NaH3PNO3 in P63, Ag substitutional on Na (Ag_Na), 1-in-6 replacement by HSE (remark: doubtful: the cell isn't fully relaxed) -> substitution energy 3.37 eV